First-principles data

Formula & Space group & System & Functional & Adsorption energy of OH by HSE06 [eV] \\
\hline
Fe$_{2}$Mo$_{3}$O$_{12}$ & R$\bar{3}$ & (01$\bar{1}$2) slab, slab: large & the study of adsorption in HSE06 (starting from r2SCAN's structures) & 2.49 \\
kyawthuite (BiSbO4) & C2/c & (100) surface, slab: large & the study of adsorption in HSE06 (starting from r2SCAN's structures) & 2.39 \\
rhombohedral LaAlO3 & R-3c & (10-14) surface, slab: large & the study of adsorption in HSE06 (starting from r2SCAN's structures) & 1.30 \\